Computed values

GdScO3 in R-3c
functional: r²SCAN
hole mass (in the ab plane): 1.4 m_e
hole mass (along c): 0.61 m_e

Nb2PdCu in P4/mmm
functional: r²SCAN
mean Bader charge (Nb): 0.77 e
mean Bader charge (Pd): -1.05 e
mean Bader charge (Cu): -0.48 e